First-principles data

HSE06 ΔSCF gives a Si atom (bonded to 3 Si at 2.37 to 2.43 Å; 3.6 Å from the defect's centre; 9.3 Å into the Si from the other interface) at a Si vacancy (charge -2; 9.3 Å into the Si from the interface) in a stack of Si$_{3}$N$_{4}$-on-silicon system with (001) substrate orientation (remark: atoms' shifts narrowly missed their lab check; one small model of the interface; the frozen core made Si's shifts 12% too large in test molecules; not converged with the cell's size) a core-level Si 2p binding-energy shift (relative to the same atom without the defect) of -1.09 eV.
LAK on r2SCAN geometries gives a hydroxyl's O at interstitial H (charge -1; with two electrons trapped on metals) in amorphous InGaZnO4 (cooled at 3 K/ps) (remark: such values missed their lab check; a learned potential made the glass; some sites may ionize in a larger cell; some sites aren't minima in HSE06; most sites include a lasting rearrangement of the glass; most sites are probably less stable than at charge +1) a size of the quadrupole coupling C_Q of ¹⁷O (mean over the 4 sites where it's bonded to 1 In and 1 Zn) of 6.05 MHz.
binary-encounter-Bethe (BEB) theory on G0W0 levels//ωB97X-D3(BJ) gives gaseous Al(hfac) (name: (hexafluoroacetylacetonato)aluminium) (remark: not checked against measurements) a total electron-impact ionization cross section at 70 eV of 19.8 Å², a total electron-impact ionization cross section at 100 eV of 20.5 Å², a total electron-impact ionization cross section at 200 eV of 17.9 Å², a total electron-impact ionization cross section at 500 eV of 11.5 Å² and a total electron-impact ionization cross section at 1000 eV of 7.22 Å².
HSE06 ΔSCF on r2SCAN geometries gives an O atom (neighbours Zn at 1.94 Å (which has 4 O), Zn at 2.08 Å (5 O), In at 2.12 Å (6 O)) in amorphous oxide with a metal composition of In:Ga:Zn = 5:1:6 (sample 7, generated by quenching, no defect introduced) (remark: not checked against measurements; a learned potential made the glass) a core-level O 1s binding-energy shift (relative to its element's mean in the defect-free film) of -0.55 eV.
r2SCAN+rVV10 predicts that the reaction O-H* + InMe3 → O-InMe2* + CH4 (first ligand exchange) on TiN(111) with a complete O layer at the next N layer's sites and H on 1/3 of the O (0.93 nm² simulation cell) (remark: not checked against measurements) has an adsorption energy before reaction (negative if bound) of -1.28 eV, a reaction energy (from the separated reactants to the separated products) of -2.03 eV, a reaction energy (from the separated reactants to the adsorbed products, before desorption) of -2.26 eV and a desorption energy of the gaseous product of 0.24 eV.
LAK on r2SCAN geometries predicts that an O atom (bonded to 1 Ga and 2 Zn; 2.82 Å from the defect) at an O vacancy with one H 2.3 Å away (charge -1; as H on metal; the missing O was bonded to 2 Ga and 1 Zn; the metals nearest to the vacant site are Ga at 1.6 Å, Ga at 1.8 Å, Zn at 2.5 Å, Zn at 2.9 Å and Zn at 3.3 Å) in a-GaZnO (Ga:Zn = 1:5) (remark: such values missed their lab check; a learned potential made the glass; metals trap two of the electrons, and in HSE06 such forms are almost never as stable as charge +1) has a quadrupole coupling C_Q of ¹⁷O of 4.37 MHz.
r²SCAN gives the Mg–N complex (Mg$_{\mathrm{B}}$–N$_{\mathrm{B}}$) in h-BN (No. 194) (at the experimental lattice parameters, charge state +1) a Bader charge of N (one atom 3.0 Å from the defect's centre) of -2.27 e, a Bader charge of N (one atom 3.1 Å from the defect's centre) of -1.24 e, a Bader charge of B (mean over 2 atoms 3.1 Å from the defect's centre) of 2.22 e, a Bader charge of B (one atom 3.4 Å from the defect's centre) of 2.22 e, a Bader charge of B (mean over 2 atoms 3.7 Å from the defect's centre) of 2.21 e and a Bader charge of B (one atom 4.2 Å from the defect's centre) of 2.22 e.
LAK on r2SCAN geometries predicts that an O atom (bonded to 4 In at 2.07 to 2.38 Å) in a-InZnO (In:Zn = 5:1) (sample 4, generated by quenching, no defect introduced) (remark: such values missed their lab check; a learned potential made the glass) has a quadrupole coupling C_Q of ¹⁷O of 2.67 MHz.
HSE06 gives the La–Zr complex (La$_{\mathrm{Hf}}$–Zr$_{\mathrm{Hf}}$) in HfO$_{2}$ (No. 29) (charge 0, spin 1/2, about C1 symmetry, nucleus: Hf with 7 O at 2.03 to 2.26 Å, 4.01 Å from the atom with the most spin) (remark: a lower, rearranged state exists; the electron may be partly the host's own; the isotropic part lacks core polarization) an isotropic ¹⁷⁷Hf hyperfine coupling a of 13.4 MHz and an axial ¹⁷⁷Hf hyperfine coupling b (A∥ = a + 2b) of 5.00 MHz.
ωB97M-V/SMD//B3LYP-D4 gives the process NH$_{2}$OH + Ge(OH)$_{3}$(GeH$_{3}$) → Ge(OH)$_{3}$(ONH$_{2}$) + GeH$_{4}$ in the aqueous phase (solutes in molecular (undissociated) form, 1 M in pure water, implicit solvation only) (remark: checked against only a few measurements) a Gibbs energy of reaction at 25 °C of 4.5 kJ/mol and an electronic energy of reaction of 9.4 kJ/mol.
r2SCAN+rVV10 gives the band of the O-H stretch of weakly hydrogen-bonded OH bonded to Si (3 modes per cell) at the reacting site after the step O-MoCl4* + BEt3 → O-MoEtCl3* + BEt2Cl (earlier: MoCl5 binds at O-H and loses Cl as HCl) on α-cristobalite SiO2(101) with 4.9 single silanols per nm² (1.6 nm² cell) (remark: such values missed their lab check in r2SCAN+rVV10; the product may have lower forms; rough for a hydrogen-bonded group) an anharmonic wavenumber (Morse estimate) of 3553 cm-1.
r²SCAN gives near-interface Ga vacancy in a pseudomorphic Al$_{0.5}$Ga$_{0.5}$N/GaN(0001) heterostructure (depth 4.1 Å in Al$_{0.5}$Ga$_{0.5}$N from interface 1, GaN Ga-face (0001) contacting Al$_{0.5}$Ga$_{0.5}$N, bonded to 4 N) (remark: one site in one model; the same calculation in HSE06 missed its lab check) a transition level above valence band of GaN (0/-1) of 0.90 eV, a transition level above valence band of GaN (-1/-2) of 1.32 eV and a transition level above valence band of GaN (-2/-3) of 1.65 eV.
optB88-vdW//rev-vdW-DF2 gives IrF$_{5}$* → IrF$_{4}$* + F* on Ir(100) (remark: the same calculation in rev-vdW-DF2 missed its lab check) an activation barrier from the adsorbed reactant of 0.36 eV.
HSE06 gives Pt in an interstitial position in AlSb (No. 216) a distance from the Pt atom to its nearest neighbour, Al (charge -2) of 2.43 Å.
r²SCAN gives a Na-on-Ga substitution in zinc-blende GaAs (No. 216) (M$_{tot}$ = 0 μ_B at q = 0, M$_{tot}$ = 1 μ_B at q = -1) (remark: the spin is unsure; may be a broken-symmetry spin state; depends on the cell's size; from an extrapolated curve; such values missed their lab check) a relaxation energy (charge 0, from the geometry of charge -1) of 0.06 eV and a Huang Rhys factor (charge 0, from the geometry of charge -1) of 8.2.
r²SCAN gives interstitial hydrogen in amorphous indium tungsten zinc oxide (In:W:Zn = 3:1:2) (charge state -1, H bonded to In (1.76 Å) and Zn (1.80 Å), closest O 2.38 Å away from H) (remark: a learned potential made the glass; this method's wavenumbers just missed their lab check) a highest harmonic wavenumber of H of 1737 cm-1 and a Bader charge of H of -0.39 e.